First-principles data

Within r2SCAN ΔSCF on r2SCAN+rVV10 geometries, a surface Al atom (bonded to 3 O, and to Cl of the adsorbate; 0.4 Å above the adsorbate-free surface's top heavy atom; one of 2 alike) beside the adsorbed product of the step HfCl3* → HfCl2* + Cl* (earlier: HfCl4 dissociates at its bond to Cl) on bare α-Al2O3(0001) (coverage 0.73 per nm²) (remark: its lab check passed, but had no case like this; its calibration, in a metal, may not carry over; the product may have lower forms) is found to have an Al 2p3/2 binding energy (referenced to the vacuum level of the adsorbate-free surface, calibrated to one measured line) of 79.12 eV.
A surface Al atom (bonded to 3 N, and to C of the adsorbate; 0.1 Å below the adsorbate-free surface's top heavy atom) beside intact adsorbed CO on bare AlN(10-10) surface (θ = 1.08 nm⁻²) was studied in HSE06 ΔSCF on r2SCAN+rVV10 geometries (remark: its lab check passed, but had no case like this; its calibration, in a metal, may not carry over), where its Al 2p3/2 binding energy (referenced to the vacuum level of the adsorbate-free surface, calibrated to one measured line) equals 78.06 eV.
A surface Al atom (bonded to 6 Ni and 4 Al, and to N of the adsorbate; 0.1 Å above the adsorbate-free surface's top heavy atom) beside intact adsorbed N2O on bare NiAl(110) (coverage 1.08 per nm²) was studied in r2SCAN ΔSCF on r2SCAN+rVV10 geometries (remark: its lab check passed, but had no case like this; its calibration, in a metal, may not carry over; at best metastable, as a reacted form is lower), where its binding energy Eb of the aluminum 2p3/2 level with respect to the Fermi energy after calibration to one experimental line equals 72.68 eV.
A surface Al atom (bonded to 6 Ru and 4 Al, and to Cl and W of the adsorbate; level with the adsorbate-free surface's top heavy atom) beside reacted WOCl4 (split into Cl3OW (on Al and Ru) and Cl (on Al and Ru)) on bare RuAl(110) surface (θ = 1.00 nm⁻²) was studied in r2SCAN ΔSCF on r2SCAN+rVV10 geometries (remark: its lab check passed, but had no case like this; its calibration, in a metal, may not carry over; other products may be lower), where its binding energy Eb of the aluminum 2p3/2 level with respect to the Fermi energy after calibration to one experimental line equals 72.40 eV.